compound  symmetry  functional  theoretical lowest direct bandgap [eV]
cubic B2O3  I2_13  HSE  8.51